Calculated properties

ScNi<sub>9</sub>Zn<sub>2</sub> (P4/mmm, no. 123) by DFT-r2SCAN → magnetic moment 0.29 μB per atom
Rb<sub>2</sub>CdNp<sub>3</sub>O<sub>12</sub> (P-1, no. 2) by r²SCAN+U → magnetic moment 0.06 μB per atom
Sr<sub>2</sub>NiPoO<sub>6</sub> (C2/m, no. 12) by r²SCAN+U → magnetic moment 0.00 μB per atom
Cr4GaGeN2 (P-6m2) by DFT-r2SCAN → magnetic moment 0.00 μB per atom
NaPuMoO<sub>4</sub>(SeO<sub>4</sub>) (I-4, no. 82) by DFT-r2SCAN → magnetic moment 0.42 μB per atom
Ga2Pd2Ce (P4/nmm) by DFT-r2SCAN → magnetic moment 0.00 μB per atom
CuMn<sub>3</sub>Cr<sub>8</sub>S<sub>16</sub> (R3m, no. 160) by DFT-r2SCAN → magnetic moment 1.36 μB per atom
Sc<sub>6</sub>InGa<sub>2</sub> (Immm, no. 71) by DFT-r2SCAN → magnetic moment 0.00 μB per atom
UNiP<sub>2</sub> (I4/mmm, no. 139) by DFT-r2SCAN → magnetic moment 0.38 μB per atom
Ta<sub>2</sub>CoB<sub>2</sub> (Immm, no. 71) by DFT-r2SCAN → magnetic moment 0.00 μB per atom
Zn3Ni5Fe16O32 (P1) by r²SCAN+U → magnetic moment 0.71 μB per atom
CoNiRh<sub>4</sub> (C2/m, no. 12) by DFT-r2SCAN → magnetic moment 0.00 μB per atom
SrCu(SO4)2 (P-1) by r²SCAN+U → magnetic moment 0.00 μB per atom
CuPd<sub>2</sub>F<sub>11</sub> (Ibam, no. 72) by r²SCAN+rVV10 → magnetic moment 0.00 μB per atom
Pu<sub>3</sub>HfO<sub>7</sub> (Cmcm, no. 63) by DFT-r2SCAN → magnetic moment 1.27 μB per atom
AmTa<sub>4</sub>O<sub>11</sub> (P6<sub>3</sub>22, no. 182) by DFT-r2SCAN → magnetic moment 0.44 μB per atom